DFT results

Calculations on the La-Fe compound La₂Fe (Pnma) with r2SCAN yield an average spin moment per Fe atom including induced moments of 1.81 μB.
With r2SCAN+U, we obtain for Cl₂FMn (C2/m) an average spin moment per Mn atom including induced moments of 4 μB.
With r2SCAN+U+rVV10, we obtain for FeH₁₀O₁₆P₄ (P1̄) an average spin moment per Fe atom including induced moments of 4 μB.
With r2SCAN, we obtain for the Sc-Ru-Zn-Ga compound ScRu₄ZnGa₂ (P4/mmm) an average spin moment per Ru atom including induced moments of 0.48 μB.
Calculations on NiTaO₄ (nickel tantalum oxide) (I4₁md) with r2SCAN yield an average spin moment per Ni atom including induced moments of 1 μB.
Calculations on BaFeZnGa2 (P4/mmm) with r2SCAN yield an average spin moment per Fe atom including induced moments of 1.22 μB.
Calculations on CaMn₂I₆ (calcium manganese iodide) (P3̄1m) with r2SCAN+U+rVV10 yield an average spin moment per Mn atom including induced moments of 5 μB.
With r2SCAN+U, we obtain for Cs2NaFeF6 (Fm-3m) an average spin moment per Fe atom including induced moments of 5 μB.
With r2SCAN+U, we obtain for BaBe₂MnF₈ (barium beryllium manganese fluoride) (C2/m) an average spin moment per Mn atom including induced moments of 5 μB.
With r2SCAN, we obtain for Ba2CaPtO6 (Fm-3m) an average spin moment per Pt atom including induced moments of 1.98 μB.
With r2SCAN+U, we obtain for B₂Ba₂CuO₆ (C2/m) an average spin moment per Cu atom including induced moments of 1 μB.
With r2SCAN+U, we obtain for La₂NiAlO₆ (lanthanum nickel aluminum oxide) (C2/m) an average spin moment per Ni atom including induced moments of 1 μB.
Calculations on RbFeOsO₆ (rubidium iron osmium oxide) (P312) with r2SCAN+U yield an average spin moment per Fe atom including induced moments of 5 μB.
Calculations on Ca₃MnN₃ (calcium manganese nitride) (Cmcm) with r2SCAN yield an average spin moment per Mn atom including induced moments of 1.95 μB.
With r2SCAN+U, we obtain for CaCrP2O7 (P-1) an average spin moment per Cr atom including induced moments of 4 μB.
Calculations on LaMgIrO6 (P312) with r2SCAN yield an average spin moment per Ir atom including induced moments of 1.98 μB.
Calculations on Cs₃KHg₂F₉ (cesium potassium mercury fluoride) (P3̄m1) with r2SCAN yield an average spin moment per Hg atom including induced moments of 0.35 μB.
Calculations on Li3MnTaO6 (C2) with r2SCAN+U yield an average spin moment per Mn atom including induced moments of 3 μB.
With r2SCAN, we obtain for quadruple perovskite CaCu₃Mn₄O₁₂ (Im3̄) an average spin moment per Cu atom including induced moments of 0.81 μB and an average spin moment per Mn atom including induced moments of 2.85 μB.
With r2SCAN+rVV10, we obtain for CrSe₃ (chromium selenide) (P2₁/m) an average spin moment per Cr atom including induced moments of 2 μB.
Calculations on ordered Zr₀.₅Ti₀.₅Ta (F4̄3m) with r2SCAN yield an average spin moment per Ti atom including induced moments of 2.24 μB.
Calculations on the Eu-Zn-Sn compound EuZnSn (Pnma) with r2SCAN+U yield an average spin moment per Eu atom including induced moments of 7.05 μB.
Calculations on ferropseudobrookite (FeO₅Ti₂) with r2SCAN+U yield an average spin moment per Fe atom including induced moments of 4 μB.
Calculations on RbKNiBr₄ (rubidium potassium nickel bromide) (P2₁/m) with r2SCAN+U+rVV10 yield an average spin moment per Ni atom including induced moments of 2 μB.
Calculations on Pr3RuO7 (Amm2) with r2SCAN yield an average spin moment per Ru atom including induced moments of 3 μB.
Calculations on GdPS₃Se (P2₁/m) with r2SCAN+rVV10 (remark: Some of its fitted couplings may be false, so none of these values can be relied on) yield an average spin moment per Gd atom including induced moments of 7 μB.
Calculations on GdCuO2 (P63/mmc) with r2SCAN yield an average spin moment per Gd atom including induced moments of 7 μB.
With r2SCAN+U, we obtain for MgScVO₄ (magnesium scandium vanadium oxide) (C2/m) an average spin moment per V atom including induced moments of 2 μB.
Calculations on melilite-type Ba₂CoGe₂O₇ with r2SCAN+U yield an average spin moment per Co atom including induced moments of 3 μB.
With r2SCAN, we obtain for the Nb-V-Pd compound NbVPd₂ (P4/mmm) (remark: With all its spins parallel, the crystal lies 9.5 meV per spin above this order in r2SCAN, which is far more than in the model. So its spins don't follow the model, and none of these values can be relied on) an average spin moment per V atom including induced moments of 1.28 μB.
Calculations on FeNiO₆Te (P4₂nm) with r2SCAN+U yield an average spin moment per Ni atom including induced moments of 1.5 μB and an average spin moment per Fe atom including induced moments of 4.5 μB.
With r2SCAN, we obtain for GdAgS₂ (gadolinium silver sulfide) (P4₁2₁2) an average spin moment per Gd atom including induced moments of 7 μB.